Si diffusion along the Σ5 (310)[001] symmetric tilt grain boundary in bcc Mo / DFT-PBEsol (remark: the same calculation in r2SCAN missed its lab check) / ΔE_seg (reference: most stable solute site in bulk Mo, negative = segregation favored): -0.48 eV